Calculated properties

SiICH3(a) → SiCH3(a) + I(a) on the Si-terminated (111) face of TiSi2, Strukturbericht C54 was studied in harmonic transition-state theory on r2SCAN+rVV10//rev-vdW-DF2 (remark: the same calculation in rev-vdW-DF2 missed its lab check on barriers), where its log10 of the forward rate constant in s⁻¹ (200 °C) equals 8.8, its log10 of the forward rate constant in s⁻¹ (300 °C) equals 9.5, its log10 of the forward rate constant in s⁻¹ (400 °C) equals 10.0 and its log10 of the backward rate constant in s⁻¹ (300 °C, per site at unit coverages) equals 8.4.

Within harmonic transition-state theory on r2SCAN+rVV10//rev-vdW-DF2, the loss of one H atom from adsorbed CH3CH2OH to the Mo(110) surface, leaving CH3CHOH* and H*, at a CH2CHCHCH2 precoverage of 1.8 per nm² (slab area 1.12 × 10⁻¹⁴ cm² per cell) (remark: the same calculation in rev-vdW-DF2 missed its lab check on clean surfaces' barriers) is found to have a log10 of the forward rate constant in s⁻¹ (200 °C) of 7.2, a log10 of the forward rate constant in s⁻¹ (300 °C) of 8.2, a log10 of the forward rate constant in s⁻¹ (400 °C) of 8.9 and a log10 of the backward rate constant in s⁻¹ (300 °C, per site at unit coverages) of 2.2.

the surface step Zn(C2H5)(acac)* → Zn(C2H5)* + acac* on the Rh(111) surface (acac: acetylacetonate) was studied in harmonic transition-state theory on RPBE//rev-vdW-DF2 (remark: the reactant is unbound in this method, so this means little), where its log10 of the forward rate constant in s⁻¹ (200 °C) equals 12.7, its log10 of the forward rate constant in s⁻¹ (300 °C) equals 12.7 and its log10 of the forward rate constant in s⁻¹ (400 °C) equals 12.8.

Within harmonic transition-state theory on r2SCAN+rVV10//rev-vdW-DF2, SiCl3N(CH3)2* dissociation into N(CH3)2* and SiCl3* on the Ni/Si-terminated NiSi(111) surface (remark: the same calculation in rev-vdW-DF2 missed its lab check on barriers; only an estimate, as no saddle converged; further bonds break past the saddle) is found to have a log10 of the forward rate constant in s⁻¹ (200 °C) of 2.6, a log10 of the forward rate constant in s⁻¹ (300 °C) of 4.4, a log10 of the forward rate constant in s⁻¹ (400 °C) of 5.7, a log10 of the backward rate constant in s⁻¹ (300 °C, per site at unit coverages) of -7.1 and a log10 of the reaction probability per collision from the gas (300 °C) of -7.1.

Within harmonic transition-state theory on rev-vdW-DF2, the reaction TaF5* + SiCl3* → TaF4* + SiCl3F* on the Si-terminated TaSi2(10-12) surface (remark: this method missed its lab check on barriers; further bonds break past the saddle) is found to have a log10 of the forward rate constant in s⁻¹ (200 °C, per site at unit coverages) of 2.1, a log10 of the forward rate constant in s⁻¹ (300 °C, per site at unit coverages) of 3.8, a log10 of the forward rate constant in s⁻¹ (400 °C, per site at unit coverages) of 5.0 and a log10 of the backward rate constant in s⁻¹ (300 °C, per site at unit coverages) of 5.0.

the Ru(10-15) surface step *Ru(acac)2 + *O → *Ru(CH3C(O)CHC(CH2)O)(acac) + *OH (acac: acetylacetonate) was studied in harmonic transition-state theory on optB88-vdW//rev-vdW-DF2 (remark: the same calculation in rev-vdW-DF2 missed its lab check on barriers; the barrier may be too low, as DFT didn't follow the whole path), where its log10 of the forward rate constant in s⁻¹ (200 °C, per site at unit coverages) equals -2.8, its log10 of the forward rate constant in s⁻¹ (300 °C, per site at unit coverages) equals -0.2, its log10 of the forward rate constant in s⁻¹ (400 °C, per site at unit coverages) equals 1.7 and its log10 of the backward rate constant in s⁻¹ (300 °C, per site at unit coverages) equals -2.2.

Within harmonic transition-state theory on rev-vdW-DF2, the dissociation of adsorbed CH3N(C)CHCH into adsorbed CH3N(C)CHC and H on the Al/Co-terminated CoAl(110) surface (remark: this method missed its lab check on barriers; the program warned about an electronic state) is found to have a log10 of the forward rate constant in s⁻¹ (200 °C) of 11.7, a log10 of the forward rate constant in s⁻¹ (300 °C) of 12.0, a log10 of the forward rate constant in s⁻¹ (400 °C) of 12.3 and a log10 of the backward rate constant in s⁻¹ (300 °C, per site at unit coverages) of 7.6.

the reaction CH3CC* → CH2CC* + H* on Al-terminated RuAl(100) was studied in harmonic transition-state theory on r2SCAN+rVV10//rev-vdW-DF2 (remark: the same calculation in rev-vdW-DF2 missed its lab check on barriers), where its log10 of the forward rate constant in s⁻¹ (200 °C) equals -3.7, its log10 of the forward rate constant in s⁻¹ (300 °C) equals -0.9, its log10 of the forward rate constant in s⁻¹ (400 °C) equals 1.0 and its log10 of the backward rate constant in s⁻¹ (300 °C, per site at unit coverages) equals 3.3.

Within harmonic transition-state theory on rev-vdW-DF2, cyclo[C(O)CCHCHCHCHCHCH]_ad + O_ad → cyclo[C(O)CCCHCHCHCHCH]_ad + OH_ad on the (111) surface of Cu (remark: this method missed its lab check on barriers) is found to have a log10 of the forward rate constant in s⁻¹ (200 °C, per site at unit coverages) of 2.4, a log10 of the forward rate constant in s⁻¹ (300 °C, per site at unit coverages) of 4.4, a log10 of the forward rate constant in s⁻¹ (400 °C, per site at unit coverages) of 5.9 and a log10 of the backward rate constant in s⁻¹ (300 °C, per site at unit coverages) of 3.7.

Within harmonic transition-state theory on r2SCAN+rVV10//rev-vdW-DF2, the reaction Co(iPr-amd)2* → Co(iPr-amd)* + iPr-amd* on Si-terminated CoSi2(111) (iPr-amd: N,N'-diisopropylacetamidinate) (remark: the same calculation in rev-vdW-DF2 missed its lab check on barriers; may be bound too weakly, as this method favours another spin; the barrier may be far too high, as the path may not begin at the reactant's lowest pose; DFT didn't follow the whole path) is found to have a log10 of the forward rate constant in s⁻¹ (200 °C) of -1.9, a log10 of the forward rate constant in s⁻¹ (300 °C) of 0.8, a log10 of the forward rate constant in s⁻¹ (400 °C) of 2.7, a log10 of the backward rate constant in s⁻¹ (300 °C, per site at unit coverages) of -19.8 and a log10 of the reaction probability per collision from the gas (300 °C) of 0.0.

Within harmonic transition-state theory on RPBE//rev-vdW-DF2, the MoSi2(10-11) surface reaction SiClI2* → SiI2* + Cl* (hexagonal crystal structure, Si-terminated slab) (remark: the surface itself rearranges) is found to have a log10 of the forward rate constant in s⁻¹ (200 °C) of 7.4, a log10 of the forward rate constant in s⁻¹ (300 °C) of 8.4, a log10 of the forward rate constant in s⁻¹ (400 °C) of 9.0 and a log10 of the backward rate constant in s⁻¹ (300 °C, per site at unit coverages) of 3.1.

the reaction Ti(N(CH3)2)2(NH)Cl* → Ti(N(CH3)2)2NCl* + H* on N/Ti-terminated TiN(100) was studied in harmonic transition-state theory on rev-vdW-DF2 (remark: this method missed its lab check on barriers), where its log10 of the forward rate constant in s⁻¹ (200 °C) equals -3.0, its log10 of the forward rate constant in s⁻¹ (300 °C) equals -0.3, its log10 of the forward rate constant in s⁻¹ (400 °C) equals 1.7 and its log10 of the backward rate constant in s⁻¹ (300 °C, per site at unit coverages) equals 6.8.

Within harmonic transition-state theory on rev-vdW-DF2, the reaction Ir(Me-amd)* → Ir(CH3NC(CH2)NCH3)* + H* on Si-terminated IrSi(011) (axes b < a < c) (Me-amd: N,N'-dimethylacetamidinate) (remark: this method missed its lab check on barriers) is found to have a log10 of the forward rate constant in s⁻¹ (200 °C) of 0.7, a log10 of the forward rate constant in s⁻¹ (300 °C) of 2.7, a log10 of the forward rate constant in s⁻¹ (400 °C) of 4.2 and a log10 of the backward rate constant in s⁻¹ (300 °C, per site at unit coverages) of 4.6.

the dissociation of adsorbed Ir(CO) into adsorbed Ir and adsorbed CO on the mixed Al/Ir-terminated IrAl(110) surface was studied in harmonic transition-state theory on optB88-vdW//rev-vdW-DF2 (remark: the same calculation in rev-vdW-DF2 missed its lab check on barriers), where its log10 of the forward rate constant in s⁻¹ (200 °C) equals 4.9, its log10 of the forward rate constant in s⁻¹ (300 °C) equals 6.2, its log10 of the forward rate constant in s⁻¹ (400 °C) equals 7.2 and its log10 of the backward rate constant in s⁻¹ (300 °C, per site at unit coverages) equals 7.9.

Within harmonic transition-state theory on RPBE//rev-vdW-DF2, the reaction Ir(Cp)* + H* → Ir* + CpH* on Ir(211) (remark: the saddle is mainly another motion than the bond's breaking) is found to have a log10 of the forward rate constant in s⁻¹ (200 °C, per site at unit coverages) of -5.5, a log10 of the forward rate constant in s⁻¹ (300 °C, per site at unit coverages) of -2.4, a log10 of the forward rate constant in s⁻¹ (400 °C, per site at unit coverages) of -0.2 and a log10 of the backward rate constant in s⁻¹ (300 °C, per site at unit coverages) of 0.7.

Within harmonic transition-state theory on RPBE//rev-vdW-DF2, the reaction SiClCH2CHCH2* → SiCH2CHCH2* + Cl* on Si-terminated NiSi2(111) is found to have a log10 of the forward rate constant in s⁻¹ (200 °C) of 6.1, a log10 of the forward rate constant in s⁻¹ (300 °C) of 7.2, a log10 of the forward rate constant in s⁻¹ (400 °C) of 8.0 and a log10 of the backward rate constant in s⁻¹ (300 °C, per site at unit coverages) of 6.5.

the ligand dissociation step Nb(cyclo[CCHCHCHCH])(CO)4(ad) → cyclo[CCHCHCHCH](ad) + Nb(CO)4(ad) on the Si-terminated (10-12) facet of NbSi2 was studied in harmonic transition-state theory on RPBE//rev-vdW-DF2 (remark: the surface itself rearranges), where its log10 of the forward rate constant in s⁻¹ (200 °C) equals 10.4, its log10 of the forward rate constant in s⁻¹ (300 °C) equals 11.3, its log10 of the forward rate constant in s⁻¹ (400 °C) equals 12.0 and its log10 of the backward rate constant in s⁻¹ (300 °C, per site at unit coverages) equals 0.0.

Within harmonic transition-state theory on r2SCAN+rVV10//rev-vdW-DF2, the surface reaction Al(CH3)3F(ads) + RhF5(ads) → Al(CH3)2F(ads) + Rh(CH3)F5(ads) on Al/Rh-terminated RhAl(110) (remark: the same calculation in rev-vdW-DF2 missed its lab check on barriers; only an estimate, as no saddle converged; further bonds break past the saddle) is found to have a log10 of the forward rate constant in s⁻¹ (200 °C, per site at unit coverages) of -3.9, a log10 of the forward rate constant in s⁻¹ (300 °C, per site at unit coverages) of -1.0, a log10 of the forward rate constant in s⁻¹ (400 °C, per site at unit coverages) of 1.1 and a log10 of the backward rate constant in s⁻¹ (300 °C, per site at unit coverages) of 5.6.

Within harmonic transition-state theory on rev-vdW-DF2, SiCl2SiCl3* → SiCl3* + SiCl2* on the Sc/Si-terminated ScSi(010) surface (lattice parameters c < a < b) (remark: this method missed its lab check on barriers; a bond is so stretched that an adsorbate may be little more than its pieces; only an estimate, as no saddle converged; further bonds break past the saddle) is found to have a log10 of the forward rate constant in s⁻¹ (200 °C) of 9.6, a log10 of the forward rate constant in s⁻¹ (300 °C) of 10.2 and a log10 of the forward rate constant in s⁻¹ (400 °C) of 10.6.

the elementary step *C2H6 → 2 *CH3 on the Ru/Si-terminated (110) facet of CsCl-structured RuSi was studied in harmonic transition-state theory on optB88-vdW//rev-vdW-DF2 (remark: the same calculation in rev-vdW-DF2 missed its lab check on barriers), where its log10 of the forward rate constant in s⁻¹ (200 °C) equals -16.2, its log10 of the forward rate constant in s⁻¹ (300 °C) equals -11.5, its log10 of the forward rate constant in s⁻¹ (400 °C) equals -8.1, its log10 of the backward rate constant in s⁻¹ (300 °C, per site at unit coverages) equals -5.0 and its log10 of the reaction probability per collision from the gas (300 °C) equals -23.2.

Within harmonic transition-state theory on r2SCAN+rVV10//rev-vdW-DF2, the reaction TaCl3* → TaCl2* + Cl* on Al-terminated Al3Ta(110) (remark: the same calculation in rev-vdW-DF2 missed its lab check on barriers) is found to have a log10 of the forward rate constant in s⁻¹ (200 °C) of 8.5, a log10 of the forward rate constant in s⁻¹ (300 °C) of 9.2, a log10 of the forward rate constant in s⁻¹ (400 °C) of 9.8, a log10 of the backward rate constant in s⁻¹ (300 °C, per site at unit coverages) of 9.4 and a log10 of the reaction probability per collision from the gas (300 °C) of 0.0.

CH3N(C)CH2CN(CH3)CH3* + O* -> CH3N(C)CH2CN(CH2)CH3* + OH* on Ni (111) was studied in harmonic transition-state theory on r2SCAN+rVV10//rev-vdW-DF2 (remark: the same calculation in rev-vdW-DF2 missed its lab check on barriers), where its log10 of the forward rate constant in s⁻¹ (200 °C, per site at unit coverages) equals 1.3, its log10 of the forward rate constant in s⁻¹ (300 °C, per site at unit coverages) equals 3.5, its log10 of the forward rate constant in s⁻¹ (400 °C, per site at unit coverages) equals 5.1 and its log10 of the backward rate constant in s⁻¹ (300 °C, per site at unit coverages) equals 3.1.

Within harmonic transition-state theory on r2SCAN+rVV10//rev-vdW-DF2, the bond scission of adsorbed CFO that gives CO* and F* on cobalt (0001) (remark: the same calculation in rev-vdW-DF2 missed its lab check on barriers) is found to have a log10 of the forward rate constant in s⁻¹ (200 °C) of 11.6, a log10 of the forward rate constant in s⁻¹ (300 °C) of 11.8, a log10 of the forward rate constant in s⁻¹ (400 °C) of 12.0 and a log10 of the backward rate constant in s⁻¹ (300 °C, per site at unit coverages) of -2.3.

the elementary step Al(C2H5)3Cl* + * → Al(C2H5)2Cl* + C2H5* on Al-terminated Al3Ti(110) was studied in harmonic transition-state theory on optB88-vdW//rev-vdW-DF2 (remark: the same calculation in rev-vdW-DF2 missed its lab check on barriers; an earlier saddle may be higher; only an estimate, as no saddle converged; further bonds break past the saddle), where its log10 of the forward rate constant in s⁻¹ (200 °C) equals 9.9, its log10 of the forward rate constant in s⁻¹ (300 °C) equals 10.4, its log10 of the forward rate constant in s⁻¹ (400 °C) equals 10.7 and its log10 of the backward rate constant in s⁻¹ (300 °C, per site at unit coverages) equals 8.1.